Computed values

BEEF-vdW predicts that Pd_Mg (q = 0) (14-fold site) in Mg₄Pt₂PdAg in R3̄m (32-atom cell) has a density of states within about 0.4 eV of the Fermi level of 0.321 states/eV per atom. PBEsol predicts that a neutral C-on-Si antisite in Sc3SiC in Pm-3m (35-atom cell) has a density of states within about 0.4 eV of the Fermi level of 0.494 states/eV per atom. HSE06 gives V_Nb (q = 0) (site 2 of 5) in Nb₁₄WZn in P4/mmm (32-atom cell) a density of states within about 0.4 eV of the Fermi level of 0.842 states/eV per atom. optPBE-vdW predicts that Cd_Zr in ZrNi₂Si₂ in I4/mmm (1 in 5) has a density of states within about 0.4 eV of the Fermi level of 0.561 states/eV per atom. HSE06 predicts that Cd_Ag in Ca₂AgAl₇ in P4̄m2 (1 in 4) has a density of states within about 0.4 eV of the Fermi level of 0.199 states/eV per atom. PBEsol gives K_Sr in SrRuRhP₂ in I4̄m2 (1 in 5) a density of states within about 0.4 eV of the Fermi level of 0.312 states/eV per atom. r2SCAN+D3(BJ)-ATM predicts that Te_Se (site 2 of 2) in Y₈GaP₃Se₄ in R3̄m (1 in 8) has a density of states within about 0.4 eV of the Fermi level of 0.275 states/eV per atom. r2SCAN+rVV10 gives Co2NiCu5 in Pmm2 a density of states within about 0.4 eV of the Fermi level of 0.618 states/eV per atom, a spin polarisation near the Fermi level of -35.86 % and a largest spin moment on one atom of 1.909 μB. LDA predicts that Al_Sn (site 5 of 5) in Y₂Rh₃Sn₅ in P2₁ (1 in 20) has a density of states within about 0.4 eV of the Fermi level of 0.457 states/eV per atom. r²SCAN predicts that Ni_Mg (q = 0) in MgRh₄NiIn₂ in P4/mmm (32-atom cell) has a density of states within about 0.4 eV of the Fermi level of 0.552 states/eV per atom, a spin polarisation near the Fermi level of -56.30 %, a net spin moment of the cell of 10.89 μB and a largest spin moment on one atom of 1.154 μB. mBEEF predicts that In_Au in auricupride (AuCu₃) (1 in 8) has a density of states within about 0.4 eV of the Fermi level of 0.297 states/eV per atom. optB88-vdW gives Sb₂Ga₂STe₃Se₂ in Cm a density of states within about 0.4 eV of the Fermi level of 0.189 states/eV per atom. r2SCAN+SOC predicts that Hᵢ (q = 0) in Mg₂Tl in P31m (54-atom cell) has a density of states within about 0.4 eV of the Fermi level of 0.322 states/eV per atom. SOGGA predicts that Co₇Ge in Pmm2 has a density of states within about 0.4 eV of the Fermi level of 1.136 states/eV per atom, a spin polarisation near the Fermi level of -57.63 % and a largest spin moment on one atom of 1.660 μB. HSE12s gives a neutral Zn-on-Pt antisite (5-fold site) in Ba2Pt3ZnSi4 in P-4m2 (30-atom cell) a density of states within about 0.4 eV of the Fermi level of 0.367 states/eV per atom. optPBE-vdW predicts that a neutral Mg vacancy in Mg2WRh3 in P4/mmm (24-atom cell) has a density of states within about 0.4 eV of the Fermi level of 0.715 states/eV per atom. r2SCAN-L gives a neutral Ti vacancy (8-fold site) in Ti5P3 in P63/mcm (32-atom cell) a density of states within about 0.4 eV of the Fermi level of 0.851 states/eV per atom. r2SCAN+rVV10 predicts that V_B (q = 0) (9-fold site) in Mn₅B₃ in Fmmm (32-atom cell) has a density of states within about 0.4 eV of the Fermi level of 0.501 states/eV per atom, a spin polarisation near the Fermi level of 21.61 %, a net spin moment of the cell of 35.65 μB and a largest spin moment on one atom of 2.463 μB. r²SCAN predicts that Cr_Mo in ZrWMo₂S₈ in P6̄m2 (1 in 6) has a density of states within about 0.4 eV of the Fermi level of 0.144 states/eV per atom. SG4 gives V_Zr (q = 0) (next to 6 Se) in Zr₃Se₂Te₄ in P3̄m1 (36-atom cell) a density of states within about 0.4 eV of the Fermi level of 0.452 states/eV per atom. HISS gives Al substituting for Fe in MnFeSi in P-62m (16.7% Al) a density of states within about 0.4 eV of the Fermi level of 0.249 states/eV per atom, a spin polarisation near the Fermi level of -5.76 %, a net spin moment of the cell of 29.6 μB and a largest spin moment on one atom of 3.675 μB. r²SCAN gives HfVMn₄ in F4̄3m (remark: doubtful) a density of states within about 0.4 eV of the Fermi level of 0.786 states/eV per atom, a spin polarisation near the Fermi level of 27.69 % and a largest spin moment on one atom of 2.323 μB. TPSS gives LiRuO3 in C2/m a density of states within about 0.4 eV of the Fermi level of 0.468 states/eV per atom. r²SCAN predicts that N_Sn (next to 2 Si and 2 Sn) in ordered Si₀.₅Sn₀.₅ in P1 (1 in 16) has a density of states within about 0.4 eV of the Fermi level of 0.171 states/eV per atom.